Calculated properties

Crystal	Symmetry	Case	Method	net magnetic moment μ [μ_B/atom]
PbRhF₆	R3̄	on the lattice of SnRhF6	r2SCAN	0.12
Ag₂MnF₆	C2/m	-	PBEsol	0.33